HSE06 ΔSCF on r2SCAN geometries run on amorphous In-Ga-Zn oxide (In:Ga:Zn = 2:1:2), O atom (neighbours Ga at 1.87 Å (which has 5 O), Zn at 1.88 Å (4 O), Zn at 1.90 Å (5 O); 3.7 Å from the defect) at an O vacancy holding one H (charge +1; as H on metal; the missing O was bonded to 1 In and 3 Zn; nearest metals Zn at 1.9 Å, Zn at 2.3 Å, Zn at 2.5 Å, In at 2.8 Å and Zn at 3.8 Å) (remark: not checked against measurements; a learned potential made the glass; without the cell's charged background, about 0.2 eV higher per unit of positive charge) finished: core-electron binding energy shift ΔCEBE of O 1s from the O mean in the defect-free film = -0.49 eV
r2SCAN run on non-polar Pbcn phase of HfO₂ with 3.12% of the cations replaced by Si and 3.12% by Ce, stress-free, one quasi-random Hf30SiCeO64 cell (remark: not checked against measurements) finished: shortest pseudocubic lattice parameter = 4.906 Å, second-longest pseudocubic lattice parameter = 5.203 Å, largest pseudocubic lattice parameter = 5.711 Å
PBEsol with a finer k-mesh on r2SCAN+rVV10 geometries run on wurtzite Ga₀.₆₇Sc₀.₃₃N(0001) capacitor with short-circuited Ir(111) electrodes, 8 cation planes thick, ordered alloy with zigzag chains of the rarer cation, fcc Ir strained to fit the film, abrupt single-domain model (remark: the same calculation in HSE06 missed its lab check) finished: φBn at the interface where P points from the electrode into the film = 1.48 eV, electron SBH at the interface on the head side of the polarization vector = 1.98 eV, Schottky barrier for holes ΦBp (P away from the contact) = 1.58 eV, p-type SBH (polarization into the interface) = 1.08 eV
BEEF-vdW on rev-vdW-DF2 geometries run on bare Pd(111) surface, ordered monolayer of the phosphonic acid C6H7O3P (R-PO(OH)2 → RPO3H* + ½ H2, R = phenyl), 4.36 molecules per nm², 2 per cell (remark: not checked against measurements; r2SCAN+rVV10's magnetism here may be an artefact) finished: WF of the uncoated surface = 5.47 eV
optB88-vdW//rev-vdW-DF2 run on CH₃CH(CH₃)OH* → CH₃CH(CH₃)O* + H* step on the (0001) facet of Ru precovered with 0.6 p-cymene per nm², 1.59 nm² cell, cymene: p-cymene (remark: the same calculation in rev-vdW-DF2 missed its lab check on clean surfaces' barriers; any barrier to entering the layer is left out) finished: transition-state level on the energy profile, with the gas-phase reactant as zero = -0.24 eV
r2SCAN run on an extra Pt atom in hydrogenated amorphous silicon carbonitride (SiCN:H) with 39% H, mean over cells' lowest sites (remark: not checked against measurements; the glass is a bond-switching model) finished: (+2/0) charge transition level above the VBM = 0.42 eV, (0/−1) charge transition level above the VBM = 3.05 eV
r2SCAN+rVV10 run on hydroxylated bixbyite In₂O₃(111) surface with a bridging OH density of 3.4 nm⁻², reaction OH* + EtOH → OEt* + H2O (surface group's replacement), 1.78 nm² cell finished: zero-point energy correction to the activation energy from the adsorbed state = -0.01 eV, zero-point energy correction to the transition-state energy relative to the separated reactants = 0.02 eV, ZPE contribution to the adsorption energy of the precursor state before reaction = 0.04 eV, zero-point vibrational contribution to the energy of reaction, from isolated reactants to isolated products = -0.09 eV
TASK run on As_Ga defect near the Al₂O₃/In₀.₅Ga₀.₅As(001) interface with cation termination, 9.3 Å into the In0.5Ga0.5As from interface 2, the lower cation-terminated (001) face of In0.5Ga0.5As against Al2O3 (remark: one site in one model; shallow levels aren't counted) finished: thermodynamically stable charge state for EF at the In₀.₅Ga₀.₅As valence band maximum = 2 e, q(EF = E_CBM), In₀.₅Ga₀.₅As = 0.00 e
r2SCAN run on non-crystalline In–Ga–Zn oxide with [In]:[Ga]:[Zn] = 1:3:6, Zn atom (bonded to 3 O; 3.82 Å from the defect) at an O vacancy (charge +2; the missing O was bonded to 1 In, 1 Ga and 2 Zn; nearest metals Ga at 2.2 Å, Zn at 2.2 Å, Zn at 2.3 Å, In at 2.5 Å and Zn at 2.9 Å) (remark: not checked against measurements; a learned potential made the glass; without the cell's charged background, about 0.2 eV higher per unit of positive charge; with the core hole its sign may differ) finished: Zn 1s binding energy shift in the initial-state approximation, relative to the Zn mean in the pristine film = 0.26 eV, defect-induced initial-state shift in the Zn 1s binding energy of the same atom = -0.03 eV
harmonic transition-state theory on RPBE//rev-vdW-DF2 run on H atom transfer from adsorbed PH₂ to the Al-terminated Ni₂Al₃(101̄1) surface, leaving PH* finished: log10(kf/s⁻¹) at 200 °C = 5.0, log10(kf/s⁻¹) at 300 °C = 6.4, log10(kf/s⁻¹) at 400 °C = 7.4, base-10 logarithm of the per-site reverse rate constant in s⁻¹ at 300 °C and unit coverages = 1.8
rev-vdW-DF2 run on dissociation of cyclo[C(CO)CCHCHCH]* into cyclo[CCCHCHCH]* and CO* on Pt(111) finished: C–C separation in the transition state of the bond undergoing scission = 2.22 Å, magnitude of the TS imaginary frequency with the slab atoms held fixed = 430 cm⁻¹, net charge on the adsorbate at the saddle point (Bader partitioning) = -0.18 e, zero-point energy correction to the forward activation energy = -0.07 eV
PBEsol ΔSCF on HSE06 geometries run on atomistic model 2 of the all-amorphous SiO₂-on-InGaZnO₄ stack, In atom (bonded to 1 H at 1.91 Å and 5 O at 2.08 to 2.37 Å; bonded to the added H; 2.6 Å into the amorphous InGaZnO4 from the interface) at an O vacancy with added H (charge +1; 1.0 Å into the amorphous InGaZnO4 from the interface) in a stack (remark: atoms' shifts narrowly missed their lab check; one small model of the interface; includes a wider rearrangement of the stack) finished: In 3d core-level shift (CLS) referenced to the same atom in the defect-free cell = 0.38 eV, In 3d chemical shift due to initial-state effects, relative to the same atom in the defect-free system = 0.55 eV, ΔEB^final(In 3d), screening term only, vs. the same atom without the defect = -0.17 eV
ωB97M-V//ωB97X-D3(BJ) run on gas-phase dissociative ionization e⁻ + AsMe2(NiPr2) → AsMe2 + NiPr2⁺ (rearranged) + 2 e⁻ (remark: not checked against measurements) finished: thermochemical threshold at 0 K = 6.95 eV
r2SCAN + T-matrix and Boltzmann transport run on β-silicon nitride (P6₃/m), Zn atom occupying a Si lattice site, neutral, 2 unpaired electrons, 1e20 defects/cm³, averaged over directions (remark: this method missed its lab check; leaves out scattering by the defect's spin or reorientation; may not be converged in the phonon mesh; this method makes the pure crystal's conductivity far too high; the force constants are rough; sensitive to a small gap between the defect's levels) finished: κ_lat at room temperature with the defects modeled as pure mass disorder = 134 W/m·K, κL (300 K, defect IFC perturbation only) = 85.5 W/m·K
r2SCAN on HSE06 geometries run on rutile germanium dioxide (P4₂/mnm), N–vacancy defect pair (N_O–V_O), charge 0, spin 1/2, about C2v symmetry, nucleus: O with 3 Ge at 1.87 to 1.93 Å, 3.99 Å from the atom with the most spin, mean of 4 alike (remark: this charge is never the stable one; in a test radical the isotropic part was over 25% off the all-electron value) finished: isotropic ¹⁷O HFCC = -23.7 MHz, anisotropic part b of the ¹⁷O hyperfine interaction (A∥ = a_iso + 2b) = -2.02 MHz
r2SCAN run on non-crystalline In–Ga–Zn oxide with [In]:[Ga]:[Zn] = 3:1:1, Zn atom (bonded to 4 O; 3.11 Å from the defect) at interstitial H (charge -1; as a hydroxyl; nearest metals Ga at 2.4 Å, In at 2.5 Å, In at 2.6 Å, Ga at 2.9 Å and In at 3.1 Å) (remark: not checked against measurements; a learned potential made the glass; it may ionize in a larger cell; metals trap two of the electrons, and in HSE06 such forms are almost never as stable as charge +1; includes a lasting rearrangement of the glass; without the cell's charged background, about 0.2 eV higher per unit of positive charge; with the core hole its sign may differ) finished: Zn 1s binding energy shift in the initial-state approximation, relative to the Zn mean in the pristine film = 0.27 eV, defect-induced initial-state shift in the Zn 1s binding energy of the same atom = 0.21 eV
LC-ωPBE-D3(BJ)/SMD//B3LYP-D4 run on the aqueous cleavage of the Si-O bond of Si(OH)F2-OSi(OH)3 (a cluster model of SiO2) by HF with H3PO4, 3 further explicit waters, etchant at 1 mol/L, its parts already together, an alternative to the lowest path found, associative path (remark: this method missed its lab check) finished: Gibbs free energy of activation ΔG‡ at 25 °C for the greatest climb from the reactants or any previously reached minimum = 41.2 kJ/mol
PBEsol run on SiO₂(101) (α-cristobalite, 4.9 single silanols/nm²), band of the S-H stretch of SH bonded to Mo (one mode per cell) at the reacting site after the step O-MoCl4* + H2S → O-MoCl3(SH)* + HCl (earlier: MoCl5 binds at O-H and loses Cl as HCl), 1.6 nm² cell (remark: the product may have lower forms) finished: mean bond distance of the stretching bonds = 1.365 Å
LC-ωPBE-D3(BJ)/SMD//B3LYP-D4 with no outer waters and a literature proton hydration energy run on monoanion/dianion couple of [NiF₄(H₂O)₂] in water (remark: the same calculation in ωB97M-V/SMD missed its lab check; the method's mean absolute error on like measurements is 0.44 V; a species may have a lower form) finished: standard half-cell reduction potential versus SHE = 1.37 V
RPBE//r2SCAN+rVV10 run on bare InAs(001)-β2(2×4), reaction GaCl3(g) → GaCl2* + Cl* (dissociative adsorption; GaCl2 goes to the As atom and Cl to the In atom) at a threefold atom at the trench's edge and the dimer atom that it bears (bare In and bare As), 2.96 nm² cell (remark: not checked against measurements) finished: energy of adsorption before reaction, with negative values for bound states = -0.75 eV, ΔE_rxn from the separated reactants to the product = -0.18 eV
HSE06 ΔSCF on r2SCAN+rVV10 geometries run on ZnO(101̄0) (wurtzite), fluorinated, 11.9 F per square nanometre, C atom (bonded to H and 2 C) of intact adsorbed acetylacetone (enol), coverage 0.75 per nm² (remark: not checked against measurements; the surface is metastable, as it has a lower form; at best metastable, as a reacted form is lower; a bond of the surface opens) finished: C 1s XPS chemical shift vs. C bonded to H and 2 C in the free acetylacetone (Hacac) molecule = 1.22 eV
rev-vdW-DF2 run on solid V(C11H21Si2)2 (C11H21Si2 has SMILES C[Si](C)(C)c1cc[c-]([Si](C)(C)C)c1), molecular crystal, space group C2/c, 2 formula units per primitive cell (remark: this method missed its lab check on differences between like compounds; probably too high, as the crystal has no thermal expansion or disorder) finished: entropy of sublimation at 298 K and 1 bar = 257 J/(mol K)
binary-encounter-Bethe (BEB) theory on G0W0 levels//ωB97X-D3(BJ) run on gaseous ZrF4(NCMe), name: (acetonitrile)tetrafluorozirconium (remark: not checked against measurements) finished: total electron impact ionisation cross-section at 15 eV = 0.282 Å², total electron impact ionisation cross-section at 20 eV = 2.84 Å², total electron impact ionisation cross-section at 30 eV = 7.36 Å², total electron impact ionisation cross-section at 50 eV = 12.1 Å², total electron impact ionisation cross-section at 70 eV = 13.9 Å², total electron impact ionisation cross-section at 100 eV = 14.6 Å²
r2SCAN+rVV10//rev-vdW-DF2 run on the reaction Al(Me-amd)(C2H5)* → Al(C2H5)* + Me-amd* on Al/Cu-terminated η2-CuAl(001) (axes b < c < a), Me-amd: N,N'-dimethylacetamidinate (remark: the same calculation in rev-vdW-DF2 missed its lab check) finished: reaction barrier measured from the adsorbed reactant = 1.14 eV